First-principles data

At the PBEsol+DMFT level, ZrNbFe2Co2 in Imm2 shows a largest lasting magnetic moment of any d shell in the paramagnetic regime of 0.698 Bohr magnetons, a largest instantaneous d-shell moment m_inst of 1.930 Bohr magnetons and a quasiparticle mass renormalisation of 1.670.

At the PBEsol+DMFT level, Mn substituting for Cr (9-fold site) in Cr2As in P4/nmm (1 in 16) shows a largest lasting magnetic moment of any d shell in the paramagnetic regime of 3.665 Bohr magnetons and a largest instantaneous d-shell moment m_inst of 3.887 Bohr magnetons.

At the PBEsol+DMFT level, Ru substituting for W in WAl5 in P6322 (1 in 6) shows a largest lasting magnetic moment of any d shell in the paramagnetic regime of 0.070 Bohr magnetons and a largest instantaneous d-shell moment m_inst of 1.432 Bohr magnetons.

According to PBEsol+DMFT, Mn_{Cu} in CuAl2O4 in I41/amd, #141 (1-in-4 replacement) has a largest lasting magnetic moment of any d shell in the paramagnetic regime of 4.743 Bohr magnetons and a largest instantaneous d-shell moment m_inst of 4.767 Bohr magnetons.

At the PBEsol+DMFT level, the (1 1 0) face of V2MnRu3 in P4/mmm, #123 (slab thickness = 8.5 Å) (remark: not the ground state) shows a largest lasting magnetic moment of any d shell in the paramagnetic regime of 3.839 Bohr magnetons and a largest instantaneous d-shell moment m_inst of 3.958 Bohr magnetons.

According to PBEsol+DMFT, Zr_{Y} in Y2CrAgC in P4/mmm, #123 (1-in-12 replacement) has a largest lasting magnetic moment of any d shell in the paramagnetic regime of 2.603 Bohr magnetons and a largest instantaneous d-shell moment m_inst of 3.034 Bohr magnetons.

At the PBEsol+DMFT level, PdSe2 in Pa-3 shows a largest lasting magnetic moment of any d shell in the paramagnetic regime of 0.091 Bohr magnetons, a largest instantaneous d-shell moment m_inst of 0.894 Bohr magnetons and a quasiparticle mass renormalisation of 1.106.

At the PBEsol+DMFT level, La3CoGa3Ge2 in P31m, #157 shows a largest lasting magnetic moment of any d shell in the paramagnetic regime of 0.304 Bohr magnetons and a largest instantaneous d-shell moment m_inst of 1.486 Bohr magnetons.

At the PBEsol+DMFT level, CoPt3 in Pmmm shows a largest lasting magnetic moment of any d shell in the paramagnetic regime of 1.501 Bohr magnetons, a largest instantaneous d-shell moment m_inst of 1.884 Bohr magnetons and a quasiparticle mass renormalisation of 2.433.

According to PBEsol+DMFT, V_{Ti}⁰ in TiMnIrGe in F-43m, #216 (32-atom supercell) has a largest lasting magnetic moment of any d shell in the paramagnetic regime of 1.414 Bohr magnetons and a largest instantaneous d-shell moment m_inst of 2.277 Bohr magnetons.

At the PBEsol+DMFT level, Mo substituting for V in Zr2VCN2 in P3m1 (1 in 4) shows a largest lasting magnetic moment of any d shell in the paramagnetic regime of 0.369 Bohr magnetons and a largest instantaneous d-shell moment m_inst of 1.817 Bohr magnetons.

According to PBEsol+DMFT, As_{P} in H2MnPCO6 in C2/m, #12 (1-in-4 replacement) has a largest lasting magnetic moment of any d shell in the paramagnetic regime of 4.873 Bohr magnetons and a largest instantaneous d-shell moment m_inst of 4.886 Bohr magnetons.

According to PBEsol+DMFT, FeCo2Ni4 in Cm has a largest lasting magnetic moment of any d shell in the paramagnetic regime of 1.934 Bohr magnetons and a largest instantaneous d-shell moment m_inst of 2.442 Bohr magnetons.

According to PBEsol+DMFT, InMnI3 in C2/m, #12 (remark: not the ground state) has a largest lasting magnetic moment of any d shell in the paramagnetic regime of 4.839 Bohr magnetons and a largest instantaneous d-shell moment m_inst of 4.855 Bohr magnetons.

According to PBEsol+DMFT, Mn substituting for Co in TiRhCoIn in I-4m2 (1 in 8) has a largest lasting magnetic moment of any d shell in the paramagnetic regime of 0.621 Bohr magnetons and a largest instantaneous d-shell moment m_inst of 2.083 Bohr magnetons.

At the PBEsol+DMFT level, NiAu in P4/nmm shows a largest lasting magnetic moment of any d shell in the paramagnetic regime of 0.408 Bohr magnetons, a largest instantaneous d-shell moment m_inst of 1.031 Bohr magnetons and a quasiparticle mass renormalisation of 2.682.

According to PBEsol+DMFT, Au_{Sn} in L12 Pd3Sn in Pm-3m, #221 (25% Au substitution) has a largest lasting magnetic moment of any d shell in the paramagnetic regime of 0.014 Bohr magnetons and a largest instantaneous d-shell moment m_inst of 0.665 Bohr magnetons.

At the PBEsol+DMFT level, In substituting for Mg in Mg2Fe3P in R-3m (25% In) (remark: not the ground state) shows a largest lasting magnetic moment of any d shell in the paramagnetic regime of 1.235 Bohr magnetons and a largest instantaneous d-shell moment m_inst of 2.022 Bohr magnetons.

According to PBEsol+DMFT, NbMoN2 in P63/mmc has a largest lasting magnetic moment of any d shell in the paramagnetic regime of 0.096 Bohr magnetons and a largest instantaneous d-shell moment m_inst of 1.653 Bohr magnetons.

At the PBEsol+DMFT level, As_{Mn}⁰ in MnRhAs in P63mc, #186 (36-atom supercell) shows a largest lasting magnetic moment of any d shell in the paramagnetic regime of 3.659 Bohr magnetons and a largest instantaneous d-shell moment m_inst of 3.791 Bohr magnetons.

According to PBEsol+DMFT, the (100) surface of Co3Pt4Ni in I4/mmm (3.8 Å film) has a largest lasting magnetic moment of any d shell in the paramagnetic regime of 1.897 Bohr magnetons and a largest instantaneous d-shell moment m_inst of 2.023 Bohr magnetons.

According to PBEsol+DMFT, Ni_{Ir} in Ru2IrCo in P-6m2, #187 (25% Ni substitution) has a largest lasting magnetic moment of any d shell in the paramagnetic regime of 0.488 Bohr magnetons and a largest instantaneous d-shell moment m_inst of 1.582 Bohr magnetons.

At the PBEsol+DMFT level, V_{Sn}⁰ in La5CoSn in P4/mmm, #123 (28-atom supercell) shows a largest lasting magnetic moment of any d shell in the paramagnetic regime of 0.204 Bohr magnetons and a largest instantaneous d-shell moment m_inst of 1.485 Bohr magnetons.

At the PBEsol+DMFT level, Au_{S}⁰ in Mn2AuS4 in Fd-3m, #227 (28-atom supercell) shows a largest lasting magnetic moment of any d shell in the paramagnetic regime of 2.871 Bohr magnetons and a largest instantaneous d-shell moment m_inst of 3.179 Bohr magnetons.

At the PBEsol+DMFT level, Co2CrS4 in P-42m, #111 shows a largest lasting magnetic moment of any d shell in the paramagnetic regime of 0.665 Bohr magnetons, a largest instantaneous d-shell moment m_inst of 1.944 Bohr magnetons and a quasiparticle mass renormalisation of 1.734.

At the PBEsol+DMFT level, a (11-20)-oriented film of ZrTa2WC4 (approximately 8 Å thick, with Nb on the outermost Ta sites) shows a largest lasting magnetic moment of any d shell in the paramagnetic regime of 0.141 Bohr magnetons, a largest instantaneous d-shell moment m_inst of 1.683 Bohr magnetons and a quasiparticle mass renormalisation of 1.027.

At the PBEsol+DMFT level, Cr_{Cu} in chalcopyrite CuGaSe2 (1-in-8 replacement) shows a largest lasting magnetic moment of any d shell in the paramagnetic regime of 4.700 Bohr magnetons and a largest instantaneous d-shell moment m_inst of 4.733 Bohr magnetons.

According to PBEsol+DMFT, Hf4TiN5 in I4/m has a largest lasting magnetic moment of any d shell in the paramagnetic regime of 0.239 Bohr magnetons, a largest instantaneous d-shell moment m_inst of 1.481 Bohr magnetons and a quasiparticle mass renormalisation of 1.142.

At the PBEsol+DMFT level, the (0001) surface of TaW2Mo2 in R-3m (4.6 Å film) shows a largest lasting magnetic moment of any d shell in the paramagnetic regime of 0.154 Bohr magnetons, a largest instantaneous d-shell moment m_inst of 1.775 Bohr magnetons and a quasiparticle mass renormalisation of 1.077.

At the PBEsol+DMFT level, Nb_{V} in Rb2VAs2 in Ibam, #72 (1-in-6 replacement) shows a largest lasting magnetic moment of any d shell in the paramagnetic regime of 1.802 Bohr magnetons and a largest instantaneous d-shell moment m_inst of 2.389 Bohr magnetons.

At the PBEsol+DMFT level, the (0 0 1) face of Ta2Cr in I4/mmm, #139 (slab thickness = 14.5 Å) shows a largest lasting magnetic moment of any d shell in the paramagnetic regime of 0.251 Bohr magnetons, a largest instantaneous d-shell moment m_inst of 1.843 Bohr magnetons and a quasiparticle mass renormalisation of 1.107.

At the PBEsol+DMFT level, Ti_{Cr}⁰ in Ti3CrN4 in R-3m, #166 (32-atom supercell) shows a largest lasting magnetic moment of any d shell in the paramagnetic regime of 1.508 Bohr magnetons and a largest instantaneous d-shell moment m_inst of 2.209 Bohr magnetons.